Simulation summary

reduced-density amorphous InGaZnO4 (ρ = 5.53 g cm⁻³), Ga atom (with a share of the trapped electrons; neighbours O at 1.84, 1.85 and 1.89 Å; nearest metal Zn at 2.57 Å; 1.68 Å from the defect) at an O vacancy (charge 0; the missing O was bonded to 1 In, 1 Ga and 1 Zn; nearest metals Zn at 1.4 Å, Ga at 1.7 Å, In at 1.9 Å, Zn at 2.8 Å and Zn at 3.4 Å) by r2SCAN ΔSCF (remark: not checked against measurements; a learned potential made the glass) -> Ga 2p core-level binding energy shift relative to the Ga average in the defect-free film -0.50 eV